Crystal, Case, Method, Remark, "Log10 of the equilibrium fractional coverage by the intact molecule, ignoring reactions (250 °C)"
"methylated amorphous SiO2 (a model of SiOCH), with 2.8 Si-CH3 and 1.4 OH per nm²", "Si(NCO)4 adsorbed, 1.45 nm² cell, gas at 10 Pa", transition-state theory on ωB97M-V//r2SCAN+rVV10, not checked against measurements; one patch of a glass that a learned potential made; the slab may have a lower form, -6.9
"Si(100)-(2×1), with one H on each dimer atom, carrying the product of Si-H* + Ru(tmm)(CO)3 → Si-Ru(CO)3(tmm·H)*", "H2 adsorbed, surface cell area 1.18 nm², p = 10 Pa", transition-state theory on optB88-vdW//r2SCAN+rVV10, not checked against measurements; the precursor's own reaction is doubtful, -7.0
pristine TiN(100), "bis(ethylcyclopentadienyl)ruthenium adsorbed on a full inhibitor layer of 1,2-ethanedithiol (bound by ethanedithiol → C2H5S2* + ½ H2; 3.4 per nm²), less one molecule per cell,, surface cell area 1.78 nm², p = 10 Pa", transition-state theory on r2SCAN+rVV10, not checked against measurements; the reference layer relaxed to a lower form; with estimated vibrations, -3.2
bare W(110) slab, "tetrakis(dimethylamido)hafnium adsorbed on a full inhibitor layer of pentanenitrile (bound by BuCN → C5H8N* + ½ H2; 2.7 per nm²), less one molecule per cell,, surface cell area 1.48 nm², p = 10 Pa", transition-state theory on rev-vdW-DF2//r2SCAN+rVV10, not checked against measurements; its electronic state is in doubt; with estimated vibrations, -7.5